Simulation summary

Calculations on a native gold interstitial in cubic La₃Au₃Bi₄ (#220) with r²SCAN+rVV10 with HSE06 band edges yield a (+/0) defect level above the top of the valence band of 0.77 eV and a (+/0) defect level below the bottom of the conduction band of 0.00 eV.
With r²SCAN with HSE06 band edges, we obtain for interstitial V in Ta9VO25 (I-4) (remark: further charges may be stable) a (2+/+) defect level above the top of the valence band of 3.83 eV and a (2+/+) defect level below the bottom of the conduction band of 0.22 eV.
Calculations on the copper interstitial complexed with hafnium-site yttrium in monoclinic HfO₂ (#14) with HSE06 yield a (2+/+) defect level above the top of the valence band of 0.86 eV, a (2+/+) defect level below the bottom of the conduction band of 4.82 eV, a (+/0) defect level above the top of the valence band of 2.68 eV, a (+/0) defect level below the bottom of the conduction band of 3.01 eV, a (0/2-) defect level above the top of the valence band of 5.02 eV and a (0/2-) defect level below the bottom of the conduction band of 0.66 eV.
Calculations on interstitial N in Sr3WN4 (Pmn21) with DD-RSH-CAM yield a (+/0) defect level above the top of the valence band of 1.37 eV, a (+/0) defect level below the bottom of the conduction band of 2.45 eV, a (0/-) defect level above the top of the valence band of 2.60 eV and a (0/-) defect level below the bottom of the conduction band of 1.21 eV.
Calculations on beryllium-site lithium in SiS2-type BeI₂ with r²SCAN+rVV10 with HSE06 band edges (remark: further charges may be stable) yield a (0/-) defect level above the top of the valence band of 1.27 eV and a (0/-) defect level below the bottom of the conduction band of 3.51 eV.
With r²SCAN with HSE06 band edges, we obtain for antisite oxygen on the chlorine sublattice in orthorhombic Ca₂VO₄Cl (#57) a (2+/+) defect level above the top of the valence band of 0.12 eV, a (2+/+) defect level below the bottom of the conduction band of 4.81 eV, a (+/0) defect level above the top of the valence band of 1.42 eV, a (+/0) defect level below the bottom of the conduction band of 3.51 eV, a (0/-) defect level above the top of the valence band of 2.58 eV and a (0/-) defect level below the bottom of the conduction band of 2.35 eV.
With r²SCAN with HSE06 band edges, we obtain for a missing lithium atom in rhombohedral LiAsF₆ (#148) (remark: further charges may be stable) a (0/-) defect level above the top of the valence band of 2.93 eV and a (0/-) defect level below the bottom of the conduction band of 5.44 eV.
Calculations on the fluorine interstitial complexed with oxygen-site carbon in c-In₂O₃ with r2SCAN (remark: C_O–F_i(+3) can rearrange into a lower defect; C_O–F_i(+3) may not be converged; C_O–F_i(+2) can rearrange into a lower defect) yield a (3+/2+) defect level above the top of the valence band of 1.27 eV.
Calculations on a missing silicon atom in monoclinic CaGeSiO₅ (#15) with HSE06 yield a (2-/3-) defect level above the top of the valence band of 3.33 eV, a (2-/3-) defect level below the bottom of the conduction band of 2.39 eV, a (3-/4-) defect level above the top of the valence band of 3.35 eV and a (3-/4-) defect level below the bottom of the conduction band of 2.37 eV.
Calculations on antisite oxygen on the nitrogen sublattice complexed with antisite oxygen on the nitrogen sublattice in orthorhombic Si₂N₂O (#36) with PBE0 (remark: the host may rearrange around O_N–O_N(0)) yield a (2+/0) defect level above the top of the valence band of 3.52 eV.
With DD-RSH-CAM, we obtain for As vacancy in ZnGaAsS (R3m) (remark: further charges may be stable) a (3+/+) defect level above the top of the valence band of 0.17 eV, a (3+/+) defect level below the bottom of the conduction band of 2.02 eV, a (+/0) defect level above the top of the valence band of 1.02 eV, a (+/0) defect level below the bottom of the conduction band of 1.17 eV, a (0/-) defect level above the top of the valence band of 1.08 eV and a (0/-) defect level below the bottom of the conduction band of 1.11 eV.
Calculations on oxygen-site chlorine in orthorhombic Y₃O₄Br (#63) (Wyckoff 4c, x = 0, y = 0.57, z = 0.25) with r²SCAN with HSE06 band edges (remark: further charges may be stable) yield a (+/0) defect level above the top of the valence band of 4.87 eV, a (+/0) defect level below the bottom of the conduction band of 0.91 eV, a (0/-) defect level above the top of the valence band of 5.35 eV and a (0/-) defect level below the bottom of the conduction band of 0.43 eV.
Calculations on gallium-site zinc complexed with gallium-site beryllium in wurtzite GaN (#186) with HSE06 yield a (-/2-) defect level above the top of the valence band of 1.05 eV and a (-/2-) defect level below the bottom of the conduction band of 2.15 eV.
Calculations on antisite sulfur on the zinc sublattice in orthorhombic Cd₂ZnS₃ (#44) with r²SCAN with HSE06 band edges yield a (2+/+) defect level above the top of the valence band of 0.31 eV, a (2+/+) defect level below the bottom of the conduction band of 2.05 eV, a (+/0) defect level above the top of the valence band of 0.89 eV, a (+/0) defect level below the bottom of the conduction band of 1.48 eV, a (0/-) defect level above the top of the valence band of 1.82 eV and a (0/-) defect level below the bottom of the conduction band of 0.55 eV.
With DD-RSH-CAM, we obtain for antisite barium on the zinc sublattice in monoclinic BaZn₂(AsO₄)₂ (#14) (Wyck. 4e, frac. coords [0.43, 0.08, 0.72]) a (2+/+) defect level above the top of the valence band of 1.10 eV, a (2+/+) defect level below the bottom of the conduction band of 6.76 eV, a (+/0) defect level above the top of the valence band of 2.44 eV and a (+/0) defect level below the bottom of the conduction band of 5.42 eV.
With r²SCAN with HSE06 band edges, we obtain for a missing zinc atom in tetragonal NaZnP (#129) a (0/-) defect level above the top of the valence band of 0.04 eV, a (0/-) defect level below the bottom of the conduction band of 1.73 eV, a (-/2-) defect level above the top of the valence band of 0.15 eV and a (-/2-) defect level below the bottom of the conduction band of 1.62 eV.
Calculations on a missing gallium atom in 3R-GaSe (site 3a: 0 0 0.1) with HSE06 (remark: further charges may be stable) yield a (0/-) defect level above the top of the valence band of 0.06 eV, a (0/-) defect level below the bottom of the conduction band of 1.77 eV, a (-/2-) defect level above the top of the valence band of 1.59 eV, a (-/2-) defect level below the bottom of the conduction band of 0.24 eV, a (2-/3-) defect level above the top of the valence band of 1.60 eV and a (2-/3-) defect level below the bottom of the conduction band of 0.23 eV.
With HSE06, we obtain for a native selenium interstitial in tetragonal In₂Se₂S (#109) a (2+/0) defect level above the top of the valence band of 0.26 eV, a (2+/0) defect level below the bottom of the conduction band of 2.09 eV, a (0/2-) defect level above the top of the valence band of 2.00 eV and a (0/2-) defect level below the bottom of the conduction band of 0.35 eV.
With HSE06, we obtain for zinc-site lithium in tetragonal Zn₂TeSe (#115) a (0/-) defect level above the top of the valence band of 0.07 eV and a (0/-) defect level below the bottom of the conduction band of 1.91 eV.
Calculations on a missing cadmium atom in orthorhombic CsErCdTe₃ (#63) with HSE06 (remark: 4f levels left out) yield a (0/2-) defect level above the top of the valence band of 0.69 eV and a (0/2-) defect level below the bottom of the conduction band of 1.51 eV.
Calculations on Mg on Ga's site in CuBeGaSe3 (Cm) with r²SCAN with HSE06 band edges yield a (0/-) defect level above the top of the valence band of 0.12 eV and a (0/-) defect level below the bottom of the conduction band of 1.67 eV.
With HSE06, we obtain for a native tin interstitial in monoclinic Ba₂Sn₃O₈ (#12) a (+/0) defect level above the top of the valence band of 3.82 eV and a (+/0) defect level below the bottom of the conduction band of 0.04 eV.
Calculations on a native tin interstitial in ilmenite-type TiSnO₃ (#148) with HSE06 (remark: further charges may be stable) yield a (2+/+) defect level above the top of the valence band of 1.23 eV and a (2+/+) defect level below the bottom of the conduction band of 0.66 eV.
With HSE06, we obtain for a missing copper atom in stannite-type Cu₂HgSnTe₄ a (0/-) defect level above the top of the valence band of 0.03 eV and a (0/-) defect level below the bottom of the conduction band of 0.36 eV.